First-principles data

[PBEsol] Hf1 O4 Zr1 [Pban], La-for-Zr substitution (La(Zr)), on 1 of 4 sublattice sites: net μ_spin per cell = 0.965 Bohr magnetons, largest on-site spin moment = 0.075 Bohr magnetons
[r²SCAN+SOC] Hg2SeTe [P3m1], (11-20) surface, 4.5 Å film (remark: doubtful: it includes the strain energy of another functional's geometry): specific surface energy = 0.1 J/m²
[r²SCAN+rVV10] Pb1 S1 Se1 Sn1 (11-20) [R3m], film 6.4 angstroms in thickness: calculated band gap = 0.5 eV
[MACE-MPA-0 (machine-learned potential)] Si1 Ta1 Ti1 Zn1 [Fmmm]: bulk modulus K = 170 GPa
[LDA] As3 Ga1 In2 [Imm2], Ge-for-As substitution (Ge(As)) (next to 2 Ga and 2 In), on 1 of 15 sublattice sites: calculated gap between the highest occupied and lowest unoccupied levels = 0.000 eV
[PBE] SiGe2P4 [P21/m]: calculated band gap = 0.0 eV
[PET-OMAD-S (machine-learned potential)] Al12 Mo1 [Im-3], neutral interstitial B atom (B(i)), supercell of 26 atoms, under molybdenum-rich conditions: energy of formation = 0.8 eV
[PBEsol+D3] Al1 Ga1 In1 P3 [P3m1]: calculated max. energy gap near EF = 1.040 eV, calculated gap between the highest occupied and lowest unoccupied levels = 1.040 eV
[PBEsol] Al1 As1 Ga1 N1 [R3m]: density of states within about 0.4 eV of the Fermi energy = 0.160 states/eV per atom
[PBE] WC-type TaC (11-20), film 10.7 angstroms in thickness: avg. NN distance rNN = 2.187 Å, slab thickness between the outermost nuclei = 8.890 Å, shortest interatomic distance = 2.048 Å
[HSE06@PBE] lanarkite (Pb2SO5): calculated max. energy gap near EF = 4.272 eV, calculated gap between the highest occupied and lowest unoccupied levels = 4.272 eV
[AM05] α-quartz SiO2 (0001), film 10.9 angstroms in thickness: EA = 4.7 eV; vs lab value: SiO2 (amorphous): electron affinity 0.9 eV (298 K)